DFT results

| formula | case | method | remark | result |
|---|---|---|---|---|
| clean (001) surface of InAs in the β2(2×4) structure | reaction InCl(g) → InCl* (adsorption of a growth species), slab model with a 2.96 nm² lateral cell | RPBE//r2SCAN+rVV10 | not checked against measurements | adsorption energy (negative if bound) -0.53 eV |
| one CO2 molecule on free-standing monolayer h-BN with a 13-atom hole (the three rings about one B) whose 9 rim atoms each carry one H | - | RPBE-D3(0) on r2SCAN+rVV10 geometries | r2SCAN+rVV10 missed its lab check on the few such cases measured | adsorption energy (in its physisorption well, negative if bound) -0.261 eV |